Computed values

Ag-Cu-In compound Ag12CuIn3 [P4/mmm], V_Ag^{0} center (site 4 of 5), 32-atom supercell, referenced to the pure elements by DFT-LDA (remark: doubtful: it includes the strain energy of another functional's geometry) → formation energy 1.25 eV
Pt3Ni4 [Immm], (010) surface, 7.1 Å film by MACE-MPA-0 (machine-learned potential) → surface energy σ 2.14 J m-2
GeS (germanium(II) sulfide) [P6_3mc], 2D slab, 1-layer by rVV10 → mean nearest-neighbor separation 2.446 angstrom, height difference Δz between the highest and lowest atoms 1.360 angstrom, lattice constant a 3.521 angstrom
scandium silicide Sc3Si5 [P1], V_Sc^{0} center (10-fold site), calculated in a cell of 32 atoms by GGA-PBEsol → DOS within ~0.4 eV of E_F 0.366 states/eV per atom